[r2SCAN] Zr4GaGe7 (Pmm2, #25), spin-orbit: if heavy: ρph(300 K) along the best-conducting direction (r2SCAN, SOC-corrected where applicable) = 19.39 micro-ohm cm, ratio of worst-direction to best-direction resistivity in r2SCAN, after any SOC correction = 3.56, phonon contribution to the resistivity at 77 K from Ziman's formula with the r2SCAN functional and any spin-orbit coupling (SOC) correction = 3.67 micro-ohm cm, relative temperature coefficient of the electron-phonon resistivity, d(ln ρ)/dT, at 300 K = 0.371 % per K, Drude relaxation time at 300 K (r2SCAN, with any spin-orbit correction) = 18.2 fs, ωp (r2SCAN + SOC correction, if any) = 3.10 eV